DFT results

Calculations on the reaction Ga(CH3)2* → GaCH3* + CH3* (decomposition of an adsorbed fragment; the group's CH3 moves to a surface Ga atom that is three or more bonds from its site, and its Ga atom bonds to a surface Sb atom that is two bonds from its site) at two bonded surface atoms (Ga-CH3 and Sb-Ga(CH3)2) on otherwise clean GaSb(110) surface (1.58 nm² cell) with r2SCAN+rVV10 yield a length of the new C-Ga bond in the product of 1.99 Å and a length of the new Ga-Sb bond in the product of 2.75 Å.